Calculated properties

According to r²SCAN ΔSCF, a Zn atom (neighbours O at 1.92, 1.96 and 1.99 Å; H at 1.61 Å; nearest metal Zn at 2.84 Å; 1.61 Å from the defect) at an O vacancy holding two H (charge 0; as two H on metals; the missing O was bonded to 4 Zn; nearest metals Zn at 1.6 Å, Zn at 2.1 Å, Zn at 2.1 Å, Zn at 2.7 Å and Zn at 3.5 Å) in amorphous Ga-Zn oxide (Ga:Zn = 1:5) (remark: not checked against measurements; a learned potential made the glass; includes a lasting rearrangement of the glass) has a zinc 2p core-level binding energy minus its mean value in the film without defects of 0.06 eV.
At the LAK ΔSCF on r²SCAN geometries level, a Zn atom (neighbours O at 1.83, 1.86 and 1.91 Å; nearest metal Ga at 2.94 Å; 2.4 Å from the defect) at an O vacancy (charge +2; the missing O was bonded to 4 Zn; nearest metals Zn at 2.3 Å, Zn at 2.4 Å, Zn at 2.4 Å, Zn at 3.3 Å and Zn at 3.4 Å) in amorphous InGaZnO4 (remark: not checked against measurements; a learned potential made the glass; without the cell's charged background, about 0.2 eV higher per unit of positive charge) shows a zinc 2p core-level binding energy minus its mean value in the film without defects of 0.40 eV.
According to r²SCAN ΔSCF, Ti on Ga's site next to Zn on Ga's site in β-Ga2O3 (C2/m) (charge 0, on the Ga site with 6 O at 1.94 to 2.07 Å, atom: Zn with 6 O at 1.98 to 2.26 Å, part of the defect) (remark: such values missed their lab check, which had only other elements) has a Zn 2p BE shift referenced to the zinc-on-gallium defect with charge -1 of 0.63 eV, a Zn 2p BE shift due to initial-state effects, relative to the Zn-on-Ga defect at q = -1 of 0.68 eV and a final-state relaxation contribution to the Zn 2p BE shift (reference: Zn on the Ga sublattice at charge -1) of -0.05 eV.
According to HSE06 ΔSCF on r²SCAN geometries, a Zn atom (neighbours O at 1.96, 1.98 and 2.05 Å; H at 1.58 Å; nearest metal Zn at 2.87 Å; 1.58 Å from the defect) at interstitial H (charge -1; as H on metal; nearest metals Zn at 1.6 Å, In at 2.2 Å, Zn at 2.6 Å, Ga at 2.7 Å and Ga at 3.1 Å) in amorphous In-Ga-Zn oxide (In:Ga:Zn = 1:3:6) (remark: not checked against measurements; a learned potential made the glass; usually not the lowest form at this charge; includes a lasting rearrangement of the glass; without the cell's charged background, about 0.2 eV higher per unit of positive charge) has a zinc 2p core-level binding energy minus its mean value in the film without defects of 0.00 eV.
According to LAK ΔSCF on r²SCAN geometries, a Zn atom (with a share of the trapped electrons; neighbours O at 1.93, 2.04 and 2.14 Å; nearest metal In at 2.77 Å; 3.76 Å from the defect) at interstitial H (charge -1; as a hydroxyl; nearest metals Zn at 2.5 Å, Zn at 2.7 Å, In at 2.8 Å, In at 2.8 Å and In at 3.0 Å) in a-InZnO (In:Zn = 1:1) (remark: not checked against measurements; a learned potential made the glass; it may ionize in a larger cell; metals trap two of the electrons, and in HSE06 such forms are almost never as stable as charge +1; without the cell's charged background, about 0.2 eV higher per unit of positive charge) has a zinc 2p core-level binding energy minus its mean value in the film without defects of 0.35 eV.
At the LAK ΔSCF on r²SCAN geometries level, a Zn atom (neighbours O at 1.94, 1.99, 2.01, 2.04 and 2.41 Å; nearest metal Ga at 2.77 Å; 3.93 Å from the defect) at interstitial H (charge +1; as a hydroxyl; nearest metals Ga at 2.5 Å, Ga at 2.6 Å, Ga at 2.6 Å, Ga at 2.7 Å and Ga at 3.3 Å) in a-GaZnO (Ga:Zn = 5:1) (remark: not checked against measurements; a learned potential made the glass; includes a lasting rearrangement of the glass; without the cell's charged background, about 0.2 eV higher per unit of positive charge) shows a zinc 2p core-level binding energy minus its mean value in the film without defects of -0.50 eV.
At the HSE06 ΔSCF on r²SCAN geometries level, a Zn atom (neighbours O at 1.94, 1.97 and 2.09 Å; H at 1.66 Å; nearest metal Zn at 2.46 Å; 1.66 Å from the defect) at interstitial H (charge -1; as H on metal; nearest metals Zn at 1.7 Å, Zn at 1.7 Å, Zn at 2.6 Å, In at 2.6 Å and In at 3.3 Å) in a-InZnO (In:Zn = 1:5) (remark: not checked against measurements; a learned potential made the glass; usually not the lowest form at this charge; without the cell's charged background, about 0.2 eV higher per unit of positive charge) shows a zinc 2p core-level binding energy minus its mean value in the film without defects of 0.51 eV.
According to HSE06 ΔSCF on r²SCAN geometries, Se on Zn's site in zinc-blende ZnSe (F-43m) (charge +2, atom: Zn with 4 Se at 2.43 to 2.55 Å, 4.1 Å from the defect) (remark: such values missed their lab check, which had only other elements) has a Zn 2p core-level shift relative to the perfect crystal of 0.74 eV.
At the r²SCAN ΔSCF level, a Zn atom (neighbours O at 2.02, 2.06, 2.08 and 2.31 Å; H at 1.65 Å; nearest metal Zn at 3.02 Å; 1.65 Å from the defect) at interstitial H (charge -1; as H on metal; nearest metals Zn at 1.7 Å, Zn at 1.8 Å, In at 2.9 Å, Zn at 3.0 Å and Zn at 3.2 Å) in a-InZnO (In:Zn = 1:2) (remark: not checked against measurements; a learned potential made the glass; usually not the lowest form at this charge; without the cell's charged background, about 0.2 eV higher per unit of positive charge) shows a zinc 2p core-level binding energy minus its mean value in the film without defects of -0.03 eV.
At the HSE06 ΔSCF on r²SCAN geometries level, a Zn atom (with a share of the trapped electrons; neighbours O at 1.93 and 2.16 Å; nearest metal Zn at 2.41 Å; 1.53 Å from the defect) at an O vacancy with one H 2.2 Å away (charge -1; as H on metal; the missing O was bonded to 1 Ga and 3 Zn; the metals nearest to the vacant site are Zn at 1.5 Å, Zn at 1.9 Å, Zn at 2.1 Å, Ga at 2.3 Å and Ga at 3.4 Å) in a-GaZnO (Ga:Zn = 1:1) (remark: not checked against measurements; a learned potential made the glass; the structure isn't a minimum in HSE06; metals trap two of the electrons; without the cell's charged background, about 0.2 eV higher per unit of positive charge) shows a zinc 2p core-level binding energy minus its mean value in the film without defects of -0.07 eV.
According to LAK ΔSCF on r²SCAN geometries, a Zn atom (neighbours O at 1.80, 1.86 and 2.05 Å; nearest metal Zn at 3.01 Å; 2.32 Å from the defect) at an O vacancy (charge +2; the missing O was bonded to 1 In and 3 Zn; nearest metals Zn at 2.3 Å, Zn at 2.3 Å, Zn at 2.5 Å, In at 2.5 Å and Zn at 3.1 Å) in a-InZnO (In:Zn = 1:3) (remark: not checked against measurements; a learned potential made the glass; includes a lasting rearrangement of the glass; without the cell's charged background, about 0.2 eV higher per unit of positive charge) has a zinc 2p core-level binding energy minus its mean value in the film without defects of 0.51 eV.